Crystal  Case  Theory  Remark  Migration barrier of the pair of substitutional Mg and a vacancy on Rh sites (along [-101]) [eV]  Migration barrier of the pair of substitutional Mg and a vacancy on Rh sites (along [1-21]) [eV]
Mg diffusion along the coincidence interface of Rh(111) with Si-terminated 3C-SiC(111)  matched at 4:3 surface cells, rotated by 30°, SiC strained by 0.7% and 0.7%  r2SCAN  this method missed its lab check; an idealized interface  1.88  1.88